Within DFT (r2SCAN), MoSi in P213 is found to have a net magnetization of 0.0 μB per atom.

Within DFT (r2SCAN), AlNbIr2 in P4/mmm is found to have a net magnetization of 0.0 μB per atom.

In3Y6O in Cmc2_1 was studied in DFT (r2SCAN), where its net magnetization equals 0.0 μB per atom.

Within r2SCAN+D4, Hf2PSe2 in R-3m is found to have a net magnetization of 0.0 μB per atom.

Ge15TcTe8Se8 in P1 was studied in DFT (r2SCAN), where its net magnetization equals 0.0 μB per atom.

MnV2Si6 in C222 was studied in DFT (r2SCAN), where its net magnetization equals 0.1 μB per atom.

Nb6RbS8 in P-3 was studied in DFT (r2SCAN), where its net magnetization equals 0.0 μB per atom.

Within r2SCAN+rVV10, Ga4Se3 in Pnnm is found to have a net magnetization of 0.0 μB per atom.

LaGe3 in Cmcm was studied in r2SCAN+rVV10, where its net magnetization equals 0.0 μB per atom.

AlOs3Si2 in P4/mmm was studied in DFT (r2SCAN), where its net magnetization equals 0.0 μB per atom.

Within r2SCAN+rVV10, In9Pd2Cs in P6/mmm is found to have a net magnetization of 0.0 μB per atom.

Within hybrid DFT (HSE06), BaGe7N10 in Pc is found to have a net magnetization of 0.0 μB per atom.

Within DFT (r2SCAN), Al7Mg5O16 in P2/m (remark: the magnetic order is undecided) is found to have a net magnetization of 0.0 μB per atom.

In15Cd8PdGe8As32 in I-4 was studied in r2SCAN+rVV10, where its net magnetization equals 0.0 μB per atom.

Within hybrid DFT (HSE06), MnAl15W8O48 in C2 (remark: the magnetic order is undecided) is found to have a net magnetization of 0.1 μB per atom.

AlKTe2 in I4/mcm was studied in HSE06+D3, where its net magnetization equals 0.0 μB per atom.

BaCdSb2 in Pnma was studied in r2SCAN+rVV10, where its net magnetization equals 0.0 μB per atom.

Within hybrid DFT (HSE06), Al6La4O15 in C2/c is found to have a net magnetization of 0.0 μB per atom.

Lu2SrS4 in Pnma was studied in DFT (r2SCAN), where its net magnetization equals 0.0 μB per atom.

Sc2CO in R-3m was studied in DFT (PBEsol), where its net magnetization equals 0.0 μB per atom.

Pd5B in P2_1/c was studied in revTPSS, where its net magnetization equals 0.0 μB per atom.

Within HSE06+D3, Sn2Bi2Se5 in P-3m1 is found to have a net magnetization of 0.0 μB per atom.

SnIn4Te7 in Pmn2_1 was studied in r2SCAN+rVV10, where its net magnetization equals 0.0 μB per atom.

Within HSEsol, YNa5O4 in Pbca is found to have a net magnetization of 0.0 μB per atom.

Within r2SCAN+rVV10, ordered Mg0.25Cd0.75Te in I-42m is found to have a net magnetization of 0.0 μB per atom.

ordered Ta3W1.5Mo0.5 in P2_1/m was studied in DFT (r2SCAN), where its net magnetization equals 0.0 μB per atom.

Nb3TeBr3Cl4 in P3m1 was studied in r2SCAN+rVV10, where its net magnetization equals 0.0 μB per atom.

FeAl31Bi16P16 in C2 was studied in r2SCAN+rVV10, where its net magnetization equals 0.0 μB per atom.

RePd8Se15 in P1 was studied in r2SCAN+rVV10, where its net magnetization equals 0.0 μB per atom.

Ba9Ca17MgO27 in P3m1 was studied in r2SCAN0, where its net magnetization equals 0.0 μB per atom.

Within DFT (r2SCAN), AlCu9Sr2 in Cmmm is found to have a net magnetization of 0.0 μB per atom.

InAg2Er6 in Immm was studied in DFT (r2SCAN) (remark: 4f moments left out), where its net magnetization equals 0.0 μB per atom.